First-principles data

optPBE-vdW gives Mg2ScAl3O8 (Cm) a computed Eg (direct) of 3.401 eV.